crystal & symmetry & experiment & theory & result \\
\hline
TmTaOs2 & P4/mmm & - & DFT-r2SCAN & D_calc 17.52 g/cm^3; decomposition energy ΔE_d (compound minus competing phases) -56 meV per atom; total DOS at the Fermi energy 0.16 per eV per atom \\
Sr₃Ni₄Zn₄ & #217 & - & DFT-r2SCAN & D_calc 5.92 g/cm^3; decomposition energy ΔE_d (compound minus competing phases) 5 meV per atom; E_coh 2.92 eV per atom; total DOS at the Fermi energy 0.79 per eV per atom \\
BaZnO₂ & #152 & - & DFT-r2SCAN & D_calc 5.80 g/cm^3; decomposition energy ΔE_d (compound minus competing phases) -11 meV per atom; E_coh 4.56 eV per atom \\
Zr₂Se₃S₃ & #6 & - & r²SCAN+rVV10 & D_calc 4.67 g/cm^3; decomposition energy ΔE_d (compound minus competing phases) 50 meV per atom; E_coh 4.97 eV per atom \\
HfSb & #194 & - & DFT-r2SCAN & D_calc 10.28 g/cm^3; decomposition energy ΔE_d (compound minus competing phases) 77 meV per atom; E_coh 5.00 eV per atom; total DOS at the Fermi energy 0.36 per eV per atom \\
Ba₄TiO₆ & #167 & - & DFT-r2SCAN & D_calc 5.99 g/cm^3; decomposition energy ΔE_d (compound minus competing phases) 69 meV per atom; E_coh 5.75 eV per atom \\
Mg₂Zn₃SeS₄ & #119 & - & DFT-r2SCAN & D_calc 3.51 g/cm^3; decomposition energy ΔE_d (compound minus competing phases) 41 meV per atom; E_coh 3.41 eV per atom \\
BaTeSe₂ & #6 & - & DFT-r2SCAN & D_calc 5.46 g/cm^3; decomposition energy ΔE_d (compound minus competing phases) 28 meV per atom; E_coh 3.55 eV per atom; total DOS at the Fermi energy 0.05 per eV per atom \\
TlScO₂ & #59 & - & r²SCAN+rVV10 & D_calc 7.23 g/cm^3; decomposition energy ΔE_d (compound minus competing phases) 39 meV per atom; E_coh 5.73 eV per atom \\
Ag2BeGeSe4 & I-4 & - & DFT-r2SCAN & D_calc 5.53 g/cm^3; decomposition energy ΔE_d (compound minus competing phases) 7 meV per atom; E_coh 3.35 eV per atom \\
In₃GaP₄ & #121 & - & DFT-r2SCAN & D_calc 4.60 g/cm^3; decomposition energy ΔE_d (compound minus competing phases) 11 meV per atom; E_coh 3.35 eV per atom \\
Tb3GaTe2 & C2/m & - & DFT-r2SCAN & D_calc 7.75 g/cm^3; decomposition energy ΔE_d (compound minus competing phases) 13 meV per atom; total DOS at the Fermi energy 0.23 per eV per atom \\
SrCaZn₃ & #63 & - & r²SCAN+rVV10 & D_calc 4.29 g/cm^3; decomposition energy ΔE_d (compound minus competing phases) 28 meV per atom; E_coh 2.07 eV per atom; total DOS at the Fermi energy 0.72 per eV per atom \\
In₂AlP₃ & #119 & - & r²SCAN+rVV10 & D_calc 4.09 g/cm^3; decomposition energy ΔE_d (compound minus competing phases) 15 meV per atom; E_coh 3.75 eV per atom \\
Si2Te & Cmcm & - & optB86b-vdW & D_calc 3.95 g/cm^3; decomposition energy ΔE_d (compound minus competing phases) 45 meV per atom; total DOS at the Fermi energy 0.16 per eV per atom \\
zinc-blende CdSe & F-43m & density = 5.74 g/cm³ (zincblende, 300 K); CdSe (P63mc): cohesive energy = 2.46 eV per atom (Born-Haber cycle) & r²SCAN+rVV10 & D_calc 5.60 g/cm^3; E_coh 2.74 eV per atom \\